First-principles data

When zincblende beryllium selenide is calculated with HSE06+BSE, the refractive index at 589 nm with excitons is 2.644.

When SrMgPdSi2 (I-4m2) is calculated with HSE, the lowest optical phonon at the zone centre (negative if imaginary) is 106.0 cm⁻¹.

We ran HSE on Sr$_4$O$_3$ (No. 215) (remark: doubtful: two programs disagree under PBEsol) and found that its highest zone-centre vibration of the computed cell is 356.8 cm⁻¹.

When ZnS (8H, P63mc) at ambient pressure is measured, the band gap is 3.83 eV. When 8H-zinc sulphide (at a pressure of 12 GPa) is calculated with DD-RSH-CAM, the computed smallest direct gap is 4.695 eV.